Calculated properties

formula & symmetry & case & functional & remark & result \\
\hline
one H atom captured by and sitting in an O vacancy of amorphous InGaZnO4 & - & q = -1, d(H–Ga) = 1.59 Å, d(H–Zn) = 1.88 Å, d_min(H···O) = 2.59 Å & r2SCAN meta-GGA & a learned potential made the glass; this method's wavenumbers just missed their lab check & ω_max of H (harmonic) 1807 cm^-1; Bader charge of H -0.45 e \\
surface dissociation step CH2CCHCC* + * → CHCCHCC* + H* on Al/Rh-terminated RhAl(110) & - & - & optB88-vdW//rev-vdW-DF2 & not checked against measurements & reaction energy with each species adsorbed separately 0.11 eV \\
4H-SiC & P63mc & F on C's site, on the 2b site with 4 Si neighbours at a mean 1.88 Å & G0W0@r2SCAN + r2SCAN relaxation energies & the host's gap may be too narrow; not converged with the cell's size; not checked against measurements & ε(+1/0) − Ev 2.86 eV \\
W_5 cluster on the clean m-HfO2(-111) surface & - & most stable configuration found, no reaction with the surface & rev-vdW-DF2 & the same calculation in r2SCAN+rVV10 missed its lab check; rests on an intact structure that is metastable against reacting with the surface & per-atom dissociation energy of the supported cluster into isolated adatoms 3.27 eV; ΔE for detaching one adatom to infinite separation on the surface 4.24 eV; formation energy per atom relative to the bulk metal 2.83 eV; binding energy per atom relative to free atoms (positive = bound) 5.90 eV; E_3 + E_2 − EN (adsorbed clusters, N the total number of atoms) 5.02 eV \\
gaseous Zn4(OCH2tBu)4(Et)4 in the saturated vapor over solid Zn4(OCH2tBu)4(Et)4 & - & molecular solid crystallizing in P42/n, primitive cell containing 2 formula units & r2SCAN+rVV10//rev-vdW-DF2 & the same calculation in rev-vdW-DF2 missed its lab check on differences between like compounds; melting and decomposition are ignored; a very soft mode may overstate the entropy and pressure & mole fraction at the temperature giving a vapor pressure of 1 Torr 0.71 \\
breakdown of surface-bound AlH(CH3)2 to adsorbed AlH(CH3) and CH3 fragments on Al-terminated θ-CuAl2(001) already covered by 2.2 × 10¹⁴ acac ligands/cm² & - & 1.83 nm² cell, acac: acetylacetonate & r2SCAN+rVV10//rev-vdW-DF2 & the same calculation in rev-vdW-DF2 missed its lab check on clean surfaces' barriers; the surface itself rearranges; the layer rearranges into a lower form than its reference; the layer has a lower arrangement that the search missed; counts from the reactant's rearranged layer & activation energy from the adsorbed reactant 0.06 eV \\
gaseous C6H4I (SMILES Ic1[c]cccc1) & - & - & ωB97M-V//ωB97X-D3(BJ) & not checked against measurements & IE_ad 8.18 eV \\
an isolated pair of neutral F and Tl atoms & - & lowest electronic state found & scalar-relativistic r2SCAN & - & ε_HOMO(R = 0.25 Å) -2.57 eV; ε_HOMO(R = 0.3 Å) -2.32 eV; ε_HOMO(R = 0.35 Å) -2.64 eV; ε_HOMO(R = 0.4 Å) -3.65 eV; ε_HOMO(R = 0.45 Å) -3.86 eV; ε_HOMO(R = 0.5 Å) -4.52 eV \\
AlCl3 adsorbed on Al-terminated RuAl(100) precovered with 3.1 (Cp) per nm² & - & surface cell area 1.61 nm² & RPBE//rev-vdW-DF2 & the same calculation in rev-vdW-DF2 missed its lab check on clean surfaces; an adsorbed state may be short-lived & adsorption energy, with more negative values meaning stronger binding -0.47 eV \\
transition state 1 of the reaction in which water, aided by H3PO4, splits the Si–Ge bond of the SiGe cluster model Si(GeH3)(OH)2-GeH3 in aqueous solution & - & 3 further explicit waters, etchant at 1 mol/L, associative path; at this point: Si-O forms & ωB97M-V/SMD//B3LYP-D4 & - & Wiberg index of the scissile Si–Ge bond to the leaving group 0.83; IAO charge on the central Si atom 1.17 e; IAO charge on the leaving Ge 0.06 e; WBI(Si–O, forming) 0.25 \\
bare W(110) & - & reaction SiH2(NEt2)2 → SiH(NEt2)2* + H* (SiH2(NEt2)2 = bis(diethylamino)silane), 1.13 nm² cell & r2SCAN+rVV10 & this method missed its lab check on barriers & TS energy relative to separated reactants -3.96 eV \\
bare CoSi2(111), ending in a Si-Co-Si trilayer & - & surface Si atom (bonded to 3 Co and 3 Si, and to Ga of the adsorbate; level with the adsorbate-free surface's top heavy atom) beside reacted GaEt3 (split into C4H10Ga (on Co and Si) and C2H5 (on Si)), coverage 0.91 per nm² & RPBE ΔSCF on r2SCAN+rVV10 geometries & its lab check passed, but had no case like this; other products may be lower & Fermi-referenced Si 2p3/2 XPS binding energy calibrated to a single measured peak 98.76 eV; Si 2p3/2 core-level shift with respect to the substrate line -0.73 eV \\